Calculated properties

the gas-phase reaction Ru(EtCp)(dmpd) → Ru(EtCp) + dmpd (dmpd: 2,4-dimethylpentadienyl) was studied in a collision-limit estimate on CCSD(T)//PBE0-D3(BJ) (remark: not checked against measurements), where its log10 of an upper bound on the high-pressure rate constant in s⁻¹ at 200 °C equals -37.9, its log10 of an upper bound on the high-pressure rate constant in s⁻¹ at 300 °C equals -27.5 and its log10 of an upper bound on the high-pressure rate constant in s⁻¹ at 400 °C equals -20.2.